## gas-phase reaction SeH(NEtMe) → SeH + NEtMe
PBE0-D3(BJ) results
initial-state Se-N bond length for the ligand that is lost: 1.842 angstrom
total Wiberg-Mayer bond index to the leaving ligand: 0.96
relaxed bond stiffness (inverse compliance) of the bond being cleaved: 282 N/m
Q_Bader(L), L = leaving ligand, reactant geometry: -0.31 e
electronic dissociation energy to frozen fragments: 222 kJ mol⁻¹

## the gas-phase reaction SeCl(NEt2) → SeCl + NEt2
PBE0-D3(BJ) results
initial-state Se-N bond length for the ligand that is lost: 1.781 angstrom
total Wiberg-Mayer bond index to the leaving ligand: 1.09
relaxed bond stiffness (inverse compliance) of the bond being cleaved: 332 N/m
Q_Bader(L), L = leaving ligand, reactant geometry: -0.27 e
electronic dissociation energy to frozen fragments: 262 kJ mol⁻¹